Computed values

- tetragonal NbSiAs in P4/nmm, +2% biaxial strain parallel to (001): r2SCAN density of electronic states g(E) within roughly 0.2 eV on either side of the Fermi level 0.234 states/eV per atom, free-carrier plasma energy averaged over all directions 2.290 eV, intraband plasma energy for polarisation parallel to the basal plane 2.228 eV, Drude plasma energy ħω_p along the c axis 2.408 eV, direction-averaged ρλ 40.80 10⁻¹⁶ Ω m², resistivity–mean free path product in the basal plane 41.80 10⁻¹⁶ Ω m²
- B11 CuTi, external pressure of 6 GPa: LDA density of electronic states g(E) within roughly 0.2 eV on either side of the Fermi level 0.578 states/eV per atom, average electron speed at the Fermi level 3.981 10⁵ m/s
- trigonal Mo2Nb in P-3m1: PBE density of electronic states g(E) within roughly 0.2 eV on either side of the Fermi level 0.539 states/eV per atom, average electron speed at the Fermi level 7.559 10⁵ m/s
- orthorhombic SnCa in Cmcm, at the lattice parameters of BaSn: PBE density of electronic states g(E) within roughly 0.2 eV on either side of the Fermi level 0.521 states/eV per atom, average electron speed at the Fermi level 4.259 10⁵ m/s
- NiAs-type CuSn, external pressure of 6 GPa: r2SCAN density of electronic states g(E) within roughly 0.2 eV on either side of the Fermi level 0.276 states/eV per atom, average electron speed at the Fermi level 12.01 10⁵ m/s, free-carrier plasma energy averaged over all directions 8.368 eV, intraband plasma energy for polarisation parallel to the basal plane 8.678 eV, Drude plasma energy ħω_p along the c axis 7.711 eV, direction-averaged ρλ 9.221 10⁻¹⁶ Ω m²
- Ru2Pt in P-3m1: PBEsol density of electronic states g(E) within roughly 0.2 eV on either side of the Fermi level 1.023 states/eV per atom, average electron speed at the Fermi level 5.234 10⁵ m/s, shear modulus (VRH average) 173.4 GPa, Hill Young's modulus E_H 439.5 GPa, c11 596.7 GPa, c12 211.7 GPa
- tetragonal Ru2Nb in I4/mmm, at the lattice parameters of MoRu2: PW91 density of electronic states g(E) within roughly 0.2 eV on either side of the Fermi level 0.904 states/eV per atom, average electron speed at the Fermi level 4.115 10⁵ m/s
- trigonal CSi3 in P3m1: revTPSS density of electronic states g(E) within roughly 0.2 eV on either side of the Fermi level 0.243 states/eV per atom, average electron speed at the Fermi level 5.727 10⁵ m/s
- hexagonal MoHf3N4 in P-6m2, at the lattice parameters of Nb3MoN4: PBEsol density of electronic states g(E) within roughly 0.2 eV on either side of the Fermi level 0.496 states/eV per atom
- AlB2-type HfB2 in P6/mmm, at 2.5 GPa: r2SCAN density of electronic states g(E) within roughly 0.2 eV on either side of the Fermi level 0.096 states/eV per atom
- Hf in P6/mmm: revPBE density of electronic states g(E) within roughly 0.2 eV on either side of the Fermi level 0.714 states/eV per atom, average electron speed at the Fermi level 3.647 10⁵ m/s
- rhombohedral Ca2N in R-3m, external pressure of 1 GPa: LDA density of electronic states g(E) within roughly 0.2 eV on either side of the Fermi level 0.304 states/eV per atom, average electron speed at the Fermi level 4.467 10⁵ m/s